{"compound": "ZrAuZn4", "space_group": "P6/mmm", "system": "-0.8% biaxial strain parallel to (11-20)", "method": "r2SCAN meta-GGA", "DOS near EF (about ±0.2 eV) [states/eV per atom]": 0.375, "E_strained − E_unstrained [meV/atom]": 1.433, "⟨σ∥⟩ (tension positive) [GPa]": -1.856}
{"compound": "La2Ir2Ni", "space_group": "Immm", "method": "DFT-LDA", "DOS near EF (about ±0.2 eV) [states/eV per atom]": 0.513}
{"compound": "LaRu2SiAs", "space_group": "I4mm", "system": "+0.5% biaxial strain parallel to (001)", "method": "LDA+SOC", "DOS near EF (about ±0.2 eV) [states/eV per atom]": 0.456}
{"compound": "Ta2Te", "space_group": "P4/nmm", "method": "optB88-vdW", "DOS near EF (about ±0.2 eV) [states/eV per atom]": 0.676}
{"compound": "TiNbMo3Al", "space_group": "Amm2", "method": "r2SCAN meta-GGA", "DOS near EF (about ±0.2 eV) [states/eV per atom]": 0.920, "intraband plasma frequency ωp (isotropic average) [eV]": 3.903, "ρ0λ averaged over transport directions [10⁻¹⁶ Ω m²]": 11.05}
{"compound": "ordered Mo1.5W0.5N", "space_group": "Pmm2", "system": "uniaxially strained by +1% along [001]", "method": "r2SCAN meta-GGA", "DOS near EF (about ±0.2 eV) [states/eV per atom]": 0.358, "E_strained − E_unstrained [meV/atom]": 1.727, "uniaxial stress (tension positive) [GPa]": 4.695}
{"compound": "Na2Rh", "space_group": "Fm-3m", "system": "at 2 GPa", "method": "TASK", "remark": "doubtful: the run may have ended in a false, metastable or unconverged electronic or spin state", "DOS near EF (about ±0.2 eV) [states/eV per atom]": 1.761, "Fermi-surface average of vF [10⁵ m/s]": 1.423, "maximum spin magnetic moment on a single atom [μB]": 0.001}
{"compound": "La2CoNiSe6", "space_group": "R-3", "method": "AM05", "DOS near EF (about ±0.2 eV) [states/eV per atom]": 0.610}